First-principles data

Si hopping along O-Si⁴⁺-O in amorphous SiO2, model G (around 77: Si-O-Si 133° and 142°) | PET-MAD (a learned potential) | reaction energy ΔE for the diffusion step 0.437 eV | diffusion barrier 1.54 eV
arsenic diffusion via O–Si⁴⁺–O around site 24 in SiO2/Si(111) interface model D (∠Si–O–Si = 145° and 134°) | DFT-HSE06 | formation energy (reference: atom in c-Si) 3.35 eV | reaction energy ΔE for the diffusion step 1.13 eV
substitutional Ga on Si site 2 (2 Ge and 2 Si neighbors) in layer 2 of the a-Ni0.50(Si,Ge)0.50/Si0.5Ge0.5 interface (sample 1) | a tunnelling model on HSE06 (our DFT code, unrelaxed) | common logarithm of the specific contact resistance ρc in Ω·cm² -9.29
Sb_Ge defect with 4 Ti, 1 Ge and 1 Si neighbours in amorphous Ti0.50(Si,Ge)0.50 at its contact with the Si0.5Ge0.5 substrate (site 9, wide sample 6) | PET-MAD (a learned potential, unrelaxed) | segregation energy with respect to a bulk site -1.32 eV
Σ3 twist (110) grain boundary in Mo with S for its roomy atom and S for its tight atom, in a 2-fold cell | PET-MAD (a learned potential) | segregation energy normalized by the number of defects -0.891 eV | interfacial energy of the grain boundary -0.0242 J m⁻² | GB expansion eGB 0.642 Å
Sb for Si in plane 1 (site 3, with 4 Co and 2 Si as neighbours) at a contact of amorphous Co0.50Si0.50 on Si, sample 2 | a tunnelling model on HSE06 + spin-orbit coupling | common logarithm of the specific contact resistance ρc in Ω·cm² -8.87
(10-14) grain boundary in Ru, second form, with C in hole 2 and C in hole 3 and its roomy atom taken out | PET-MAD (a learned potential) | segregation energy normalized by the number of defects -1.01 eV | interfacial energy of the grain boundary 1.15 J m⁻² | GB expansion eGB 1.01 Å
O-covered Ir(111) under a strain of +3% | BEEF-vdW (Quantum ESPRESSO) | ΔE_ads(O, θ = 1/4 ML) -1.58 eV | adsorption energy of oxygen on increasing the coverage from 1/4 to 1/2 ML -1.34 eV | E_ads(O) from 1/2 to 1 ML -0.739 eV | adsorption-induced work-function shift ΔΦ at θ = 1/4 ML 0.25 eV | ν(O–surface) at 1/4 ML coverage 375 1/cm
Ru (10-14) GB + S interstitial (site #1) | PET-MAD (a learned potential) | segregation energy normalized by the number of defects -1.72 eV | interfacial energy of the grain boundary 0.553 J m⁻² | GB expansion eGB 0.551 Å
ruthenium (10-11) grain boundary containing interstitial carbon (site 1) and interstitial oxygen (site 3) | PET-MAD (a learned potential) | segregation energy normalized by the number of defects -0.631 eV | interfacial energy of the grain boundary -1.14 J m⁻² | GB expansion eGB 1.23 Å
H3Si-NH2 bond activation by insertion of CFI | OrbMol (a learned potential, on PBE0 structures) | BE of the complex 36.02 kJ mol⁻¹
a Σ3(111) grain boundary in Mo with C in hole 1 and C in hole 3 and S for its tight atom | PET-MAD (a learned potential) | segregation energy normalized by the number of defects -0.749 eV | GB expansion eGB 1.64 Å
Σ = 9 (114) coincidence site lattice boundary in pure copper | PET-MAD (a learned potential, grain ang: 22, relaxed ang: 16) | interfacial energy of the grain boundary 0.667 J m⁻² | GB expansion eGB 0.125 Å
H3C-SiH3 bond activation by insertion of Ga(OH) | CCSD(T) (PySCF, jul-cc-pV(D+d)Z) | E(TS) − E(separated reactants) for insertion 223.72 kJ mol⁻¹ | E(products) − E(reactants) 5.56 kJ mol⁻¹ | singlet-triplet energy difference of the attacking reactant 343.63 kJ mol⁻¹
HOH2Si-NH2 bond activation by insertion of SiHCl | CCSD(T) at the basis limit | BE of the complex 90.64 kJ mol⁻¹ | E(TS) − E(separated reactants) for insertion -27.15 kJ mol⁻¹ | E(products) − E(reactants) -172.15 kJ mol⁻¹
O-covered Nb(110) under a strain of -4.9% | PET-MAD (a learned potential) | ΔE_ads(O, θ = 1/4 ML) -5.70 eV | adsorption energy of oxygen on increasing the coverage from 1/4 to 1/2 ML -5.20 eV | E_ads(O) from 1/2 to 1 ML -4.63 eV | ν(O–surface) at 1/4 ML coverage 494 1/cm
C hopping along C(for Si²⁺)-O-Si⁴⁺ at a Si(001)/SiO2 interface, model A (across 3: Si-O-Si 126°) | PET-MAD (a learned potential) | formation energy (reference: atom in c-Si) 1.58 eV | reaction energy ΔE for the diffusion step 1.10 eV
oxygen on a monolayer of Be on Ir on Rh(111) at -2.5% strain | PET-MAD (a learned potential) | ΔE_ads(O, θ = 1/4 ML) -6.32 eV | adsorption energy of oxygen on increasing the coverage from 1/4 to 1/2 ML -6.33 eV | E_ads(O) from 1/2 to 1 ML -5.83 eV | ν(O–surface) at 1/4 ML coverage 523 1/cm
Rh Σ27(115) GB with F segregated to both interstitial position 1 and the large-volume substitutional site | PET-MAD (a learned potential) | segregation energy normalized by the number of defects -2.11 eV | interfacial energy of the grain boundary -2.34 J m⁻² | GB expansion eGB 1.45 Å
S substituting for Si in plane 2 (site 1, 4 Si neighbors) at the a-Ti0.33Si0.67/Si interface, sample 1 | HSE06 + spin-orbit coupling | segregation energy with respect to a bulk site -1.54 eV | electron injection barrier shift -0.475 eV
Σ3 (110) twist grain boundary in Cu with S at interstitial site 1 | r²SCAN (our DFT code, relaxing) | segregation energy normalized by the number of defects -0.704 eV | interfacial energy of the grain boundary 0.41 J m⁻² | GB expansion eGB 0.826 Å
Sn for Si in plane 4 (site 1, with 4 Si as neighbours) at a contact of amorphous Pt0.50Si0.50 on Si, sample 3 | PET-MAD (a learned potential, unrelaxed) | segregation energy with respect to a bulk site 0.0229 eV
Σ19(331) grain boundary in Cu with substitutional P at the loose site (2-fold supercell) | LDA (SIESTA, unrelaxed, basis: double-ζ polarised, transmission mesh ang: 130) | specific resistance AR 0.3524 fΩ m²
Ge hop at a rough Si(001)–SiO2 boundary (path Si²⁺-O-Si⁴⁺, across 26, θ(Si-O-Si) = 159°) | PET-MAD (a learned potential) | reaction energy ΔE for the diffusion step 0.417 eV | diffusion barrier 0.772 eV
O/Pt(1 ML)/Ag(111) (ε = +3.4%) | BEEF-vdW (Quantum ESPRESSO, free layers: 2, layers: 4) (remark: may be unconverged) | adsorption-induced work-function shift ΔΦ at θ = 1/4 ML -0.02 eV
(11-24) GB in Ru (model 2) | r²SCAN (CP2K, on a learned potential's structure) | specific resistance AR 0.6714 fΩ m²
oxygen on Co(0001), after 10 L of O2 at 300 K | PET-MAD (a learned potential) | adsorption energy of the last-adsorbed oxygen atoms -2.58 eV | average E_ads of O -3.50 eV
Σ13(510) W grain boundary with F substituted at the tight site | PET-MAD (a learned potential) | segregation energy normalized by the number of defects -2.92 eV | GB expansion eGB 0.708 Å
Si hopping along S(for O)-Sn(for Si⁴⁺)-O at a rough Si(001)/SiO2 interface (around 13: Si-O-Si 132° and 121°) | PET-MAD (a learned potential) | formation energy (reference: atom in c-Si) 2.18 eV | reaction energy ΔE for the diffusion step -0.0992 eV
In substituting for Si in plane 3 (site 1, 4 Si neighbors) at the a-Ti0.33Si0.67/Si interface, sample 2 | DFT-r2SCAN | dopant-induced volume change 2.10 Å^3 | post-dopant-removal residual energy -1e-05 eV | absolute value of the volume change that persists after the dopant is removed 0.29 Å^3
S-doped a-Ti0.50(Si,Ge)0.50/Si0.5Ge0.5 contact (wide sample 3, dopant on Si site 3 in plane 4, coordination: 2 Ge + 2 Si) | HSE06 + spin-orbit coupling | segregation energy with respect to a bulk site -1.39 eV | electron injection barrier shift -0.367 eV
O adsorbed on a Re/Ir/Re(0001) sandwich structure strained by -1% | r²SCAN (our DFT code, four layers) | ΔE_ads(O, θ = 1/4 ML) -3.71 eV | ν(O–surface) at 1/4 ML coverage 537 1/cm